* C<sub>28</sub>H<sub>12</sub>F<sub>4</sub>N<sub>4</sub>O<sub>2</sub>S<sub>2</sub> (P-1), under 4 GPa pressure: HSE06+D3 distance from fluorine to the furthest atom in its first coordination sphere 1.328 Å, ΔV/V<sub>0</sub> -16.67 %
* MgVF6 (C2/m), -2% biaxial strain in the (100) plane: r2SCAN distance from fluorine to the furthest atom in its first coordination sphere 1.962 Å, relative change in the (100) interplanar spacing 0.678 %
* PdO<sub>2</sub>F<sub>5</sub> (P1), [001] axis strained uniaxially by -2.4%: r²SCAN+D3(BJ) distance from fluorine to the furthest atom in its first coordination sphere 2.115 Å, mean transverse strain ε<sub>trans</sub> 0.921 %
* CuO2F (C2221), -1% biaxial strain in the (001) plane: r²SCAN+D3(BJ) distance from fluorine to the furthest atom in its first coordination sphere 1.898 Å, relative change in the (001) interplanar spacing 0.931 %